r2SCAN+rVV10//rev-vdW-DF2 predicts that the splitting of Al(C2H5)3* into Al(C2H5)2* and C2H5* on the aluminum-terminated (100) face of RuAl already carrying 5.6 adsorbed chlorine atoms per square nanometer (1.07 nm² cell) (remark: the same calculation in rev-vdW-DF2 missed its lab check on clean surfaces' barriers; the search may have missed a lower arrangement of the layer; any barrier to entering the layer is left out) has an energy of the transition state relative to the gas-phase reactant of -1.57 eV.

RPBE//rev-vdW-DF2 gives the reaction Rh(acac)(cod)* → Rh(CH3C(O)CHC(CH2)O)(cod)* + H* on Rh(211) precovered with 7.3 CO per nm² (1.78 nm² cell, acac: acetylacetonate, cod: 1,5-cyclooctadiene) (remark: the barrier may be too high, as the path starts above the reactants' lowest state) an energy of the transition state relative to the gas-phase reactant of 3.52 eV and an energy of the transition state less that on the clean surface, both relative to the gas of 3.10 eV.

optB88-vdW//rev-vdW-DF2 gives the reaction HCOOH* → HCO* + OH* on Ru(0001) precovered with 1.3 dmpd per nm² (1.59 nm² cell, dmpd: 2,4-dimethylpentadienyl) (remark: the same calculation in rev-vdW-DF2 missed its lab check on clean surfaces' barriers; any barrier to entering the layer is left out) an energy of the transition state relative to the gas-phase reactant of -0.65 eV.

RPBE//rev-vdW-DF2 predicts that H transfer from adsorbed Si3H8 to the surface, leaving adsorbed SiH3SiHSiH3, on Si-terminated C54-TiSi2(111) already bearing 3.7 N(CH3)2 per square nanometer (1.36 nm² cell) (remark: the layer rearranges into a higher form than its reference, and a lower one may exist; any barrier to entering the layer is left out) has an energy of the transition state relative to the gas-phase reactant of 1.80 eV.

RPBE//rev-vdW-DF2 gives the reaction CH3OH* → CH3O* + H* on Ir(111) precovered with 1.9 hfac per nm² (1.61 nm² cell, hfac: hexafluoroacetylacetonate) (remark: the barrier may be too high, as the path starts above the reactants' lowest state; any barrier to entering the layer is left out) an energy of the transition state relative to the gas-phase reactant of 1.47 eV.

r2SCAN+rVV10//rev-vdW-DF2 gives the reaction Mo((CH3)3CN)2(N(CH3)2)2* → Mo((CH3)3CN)2(CH3NCH2)(N(CH3)2)* + H* on Mo(110) precovered with 4.6 CO per nm² (1.75 nm² cell) (remark: the same calculation in rev-vdW-DF2 missed its lab check on clean surfaces' barriers; any barrier to entering the layer is left out) an energy of the transition state relative to the gas-phase reactant of -4.60 eV.

rev-vdW-DF2 predicts that the reaction AlH(CH3)2* → AlH(CH3)* + CH3* on Al-terminated Al3Ta(110) precovered with 17.9 Ta per nm² (1.4 nm² cell) (remark: this method missed its lab check on clean surfaces' barriers; the barrier may be too high, as the path starts above the reactants' lowest state; further bonds break past the saddle) has an energy of the transition state relative to the gas-phase reactant of -3.30 eV and an energy of the transition state less that on the clean surface, both relative to the gas of -2.10 eV.

RPBE//rev-vdW-DF2 predicts that the reaction Ni(dmap)2* → Ni(dmap)* + dmap* on Ni/Si-terminated NiSi(111) precovered with 10.4 O per nm² (1.54 nm² cell, dmap: 1-dimethylamino-2-propoxide) (remark: the layer has a lower arrangement that the search missed; the barrier may be far too high, as the path may not begin at the reactant's lowest pose; the surface itself rearranges; counts from the reactant's rearranged layer; the top may be too high, as its layer is in a higher form than the reactant's; may include a further rebuilding of the surface; a lower path may have been missed; any barrier to entering the layer is left out) has an energy of the transition state relative to the gas-phase reactant of 0.66 eV.